Sn5C4Ge (space group Imm2) was studied in r²SCAN, where its volume equals 18.2 Å³/atom.

When CdTe (F-43m) is measured, the band gap is 1.5 eV (bulk). Within HSE06@PBE, cubic CdTe is found to have a calculated smallest direct gap of 1.440 eV.

Within PBE+D3(BJ), AlB7As8 (space group P-6m2) is found to have a volume of 18.3 Å³/atom.

Within PBE+D3(BJ), W3MoSe4Te4 (space group Pmm2) (-1% uniaxial strain along [001]) is found to have a longest distance from W to its first shell of neighbours of 2.709 Å and a mean transverse strain of 0.200 %.

Fe3TiO6 (space group R3) (-1% (0001) biaxial strain) was studied in LDA, where its density of states within about 0.2 eV of the Fermi level equals 0.503 states/eV per atom, its spin polarisation near the Fermi level equals -63.97 %, its largest spin moment on one atom equals 3.233 μB, its energy relative to the unstrained cell equals 1.543 meV/atom and its mean in-plane stress, positive in tension equals -2.673 GPa.

Within GGA-PBEsol, GaBN2 (space group P3m1) is found to have a lowest optical phonon at the zone centre (negative if imaginary) of 259.4 cm⁻¹, a mean electronic relative permittivity of 5.460, a long-wavelength refractive index (mean over directions) of 2.337 and a birefringence (extraordinary less ordinary index) of 0.085.

Within GGA-PBEsol, CaSrO2 (space group P4/mmm) is found to have a density of 4.309 g/cm³, a mean distance to the nearest neighbour of 2.485 Å, a lattice constant a of 3.519 Å, a lattice constant c of 4.971 Å and a mean distance from the Sr site to its 5 nearest neighbours of 2.487 Å.

Co2Pt3Fe (space group Pmmm) was studied in GGA-PBE, where its formation energy equals -0.14 eV/atom.

TiHfSe4 (space group P-4m2) (at 6 gigapascals) was studied in rSCAN (remark: doubtful: the gap is so narrow that the bands may be crossed or inverted), where its calculated band gap equals 0.10 eV.

Within MS2, BaSrZr2O6 (space group Amm2) (remark: doubtful: it includes the strain energy of another functional's geometry) is found to have an energy relative to the Pmm2 order of -3.621 meV/atom.

InSc2YN4 (space group I4/mmm) (under uniaxial strain of +1.5% in the [100] direction) was studied in GGA-PBEsol (remark: without LO-TO splitting), where its highest zone-center phonon frequency equals 546 cm-1.

KHF2 (space group I4/mcm) (+2.4% (110) biaxial strain) was studied in LDA, where its energy relative to the unstrained cell equals 2.334 meV/atom and its mean in-plane stress, positive in tension equals 1.746 GPa.

In the lab, unstrained ZrS2 (P-3m1) shows a static permittivity of 34.5 (in the basal plane, infrared reflectivity). ZrS2 (space group Pca2_1) (under uniaxial strain of +0.75% in the [100] direction) was studied in GGA-PBEsol (remark: doubtful), where its static dielectric constant equals 25.7.

Au2Mn (space group I4/mmm) (+0.8% (001) biaxial strain) was studied in optB86b-vdW, where its volume equals 16.5 Å³/atom.

WMoO6 (space group Pmm2) was studied in GGA-PBEsol, where its volume equals 13.9 Å³/atom.

AlBN2 (space group P3m1) was studied in AM05 (remark: without LO-TO splitting), where its highest zone-center phonon frequency equals 1021 cm-1.

Within LDA, Fe4As (space group Pm-3m) is found to have a volume of 14.9 Å³/atom.

Within GGA-PBE, Bi2SnPb (space group P3m1) (at the lattice parameters of PbGeBi2) (remark: doubtful) is found to have a mean Fermi velocity of 6.593 10⁵ m/s.

In experiments on AlP (F-43m), the bulk modulus is 95 GPa. wurtzite AlP was studied in SevenNet-0 (machine-learned potential), where its bulk modulus equals 86 GPa.

Cu2Ag2Co (space group R3m) (+1.5% (0001) biaxial strain) was studied in MACE-MPA-0 (machine-learned potential), where its energy relative to the unstrained cell equals 4.654 meV/atom and its mean in-plane stress, positive in tension equals 3.296 GPa.

Within WC, PtSrSb (space group P-6m2) is found to have a density of states within about 0.2 eV of the Fermi level of 0.479 states/eV per atom and a mean Fermi velocity of 6.217 10⁵ m/s.

Within GGA-PBE, Pd9Rh3V2Ta2 (space group P-6m2) is found to have a net magnetic moment of 0.09 μB/atom.

Within GGA-PBE, Hf3TaSe7Te (space group P3m1) (+3% uniaxial strain along [0001], other dimensions held) is found to have a density of states within about 0.4 eV of the Fermi level of 0.276 states/eV per atom.

Within GFN1-xTB (tight binding), alpha-Si3N4 (space group P31c) (-2.4% biaxial strain in the (0001) plane) is found to have an energy relative to the unstrained cell of 14.57 meV/atom and a mean in-plane stress, positive in tension of -8.584 GPa.